DFT results

compound	space group	case	method	remark	result
LaCuOS	P4/nmm	interstitial H	HSE06 hybrid DFT	-	ε(+/-) − Ev 1.56 eV; Ec − ε(+/-) 1.33 eV
zinc blende gallium arsenide	-	Be–H defect pair (Be(Ga)–H(i))	HSE06 hybrid DFT	at or just beyond a band edge in HSE06	ε(0/2-) − Ev 1.42 eV; Ec − ε(0/2-) -0.07 eV
barium arsenate	R-3m, no. 166	La atom occupying a Ba lattice site (La(Ba)), Wyckoff site 3a, x = 0, y = 0, z = 0	r²SCAN with HSE06 band edges	-	ε(+/-) − Ev 4.41 eV; Ec − ε(+/-) 1.87 eV
SrCa(CO3)2	Pmc21	Li on Sr's site	HSE06 hybrid DFT	further charges may be stable	ε(0/-) − Ev 0.82 eV; Ec − ε(0/-) 5.97 eV
HgCu2GeSe2S2	C2, no. 5	N atom occupying a Se lattice site (N(Se))	r²SCAN with HSE06 band edges	-	ε(0/-) − Ev 0.02 eV; Ec − ε(0/-) 0.74 eV
4H-silicon carbide	-	S–Sc defect pair (S(C)–Sc(Si))	HSE06 hybrid DFT	at or just beyond a band edge in HSE06	ε(+/-) − Ev 3.23 eV; Ec − ε(+/-) -0.09 eV
Hf2ON2	P1, no. 1	interstitial H (H(i))	DD-RSH-CAM	-	ε(+/-) − Ev 2.59 eV; Ec − ε(+/-) 0.95 eV
La3MgAlS7	P63	Sc on Mg's site	HSE06 hybrid DFT	-	ε(+/0) − Ev 2.91 eV; Ec − ε(+/0) 0.46 eV; ε(0/-) − Ev 3.35 eV; Ec − ε(0/-) 0.02 eV
Mg6SeS5	C2/m	S vacancy, site 4g at 0 0.33 0	r²SCAN with HSE06 band edges	further charges may be stable	ε(2+/+) − Ev 2.29 eV; Ec − ε(2+/+) 1.25 eV; ε(+/0) − Ev 2.63 eV; Ec − ε(+/0) 0.90 eV
NbLi4KO5	P-1, no. 2	Li vacancy (V(Li)), atomic position 2i: 0.16, -0.0, 0.38	HSE06 hybrid DFT	further charges may be stable	ε(+/0) − Ev 0.52 eV; Ec − ε(+/0) 5.07 eV; ε(0/-) − Ev 1.00 eV; Ec − ε(0/-) 4.60 eV
barium indate	Ima2, no. 46	Cl atom occupying an O lattice site (Cl(O)), crystallographic site 8c, frac. coords. [0.14, 0.05, 0.47]	HSE06 hybrid DFT	-	ε(+/0) − Ev 2.17 eV; Ec − ε(+/0) 0.02 eV
SrTe3O8	P42/m	O vacancy, site 8k at 0.19 0.59 0.19	r²SCAN with HSE06 band edges	further charges may be stable	ε(2+/0) − Ev 1.44 eV; Ec − ε(2+/0) 2.28 eV